Simulation summary

formula & space group & experimental value & theory & result \\
\hline
Al₂C & P6₃/mmc & - & hybrid DFT (HSE06) & calculated least direct gap 1.16 eV \\
berndtite (stannic sulfide) & P3̄m1 & smallest direct gap 2.88 eV (CdI2 type (C6), direct transition, optical absorption), band gap 2.1 eV (berndtite) & hybrid DFT (HSE06) & calculated least direct gap 2.74 eV; calculated band gap with spin-orbit coupling 2.32 eV \\
SbAsO4 & P21/m & - & r2SCAN+D4 & calculated least direct gap 4.11 eV \\
nitronium nitrate (nitrogen(V) oxide) & - & - & r2SCAN+rVV10 & calculated least direct gap 1.78 eV \\
GaHSe₂ & Cc & - & hybrid DFT (HSE06) & calculated least direct gap 2.87 eV; calculated band gap with spin-orbit coupling 2.80 eV \\
AsS₆Sc₅ & P1 & - & r2SCANh & calculated least direct gap 1.86 eV; calculated band gap with spin-orbit coupling 1.31 eV; density 3.20 g/cm³; energy above competing phases 35 meV/atom \\
As₂Cs₂MnO₆ & P2₁ & - & r2SCAN+U & calculated least direct gap 3.37 eV \\
CeO₄Th & Cmmm & - & hybrid DFT (HSE06) & calculated least direct gap 3.96 eV; density 7.40 g/cm³; energy above competing phases 182 meV/atom \\